1. Cs2ZnCl4F (P4/mmm): HSE06 (remark: doubtful: the cell and its end members may not have kept one structure) mixing energy relative to Cs2ZnF5 and Cs2ZnCl5 in the P4/mmm structure 7.443 meV/atom
2. ZnCs2Cl2F3 (Cmmm): SevenNet-l3i5 (machine-learned potential) (remark: doubtful: the cell and its end members may not have kept one structure) mixing energy relative to Cs2ZnF5 and Cs2ZnCl5 in the P4/mmm structure -53.54 meV/atom
3. ZnCs2Cl3F2 (Amm2): SevenNet-l3i5 (machine-learned potential) (remark: doubtful: the cell and its end members may not have kept one structure) mixing energy relative to Cs2ZnF5 and Cs2ZnCl5 in the P4/mmm structure -18.49 meV/atom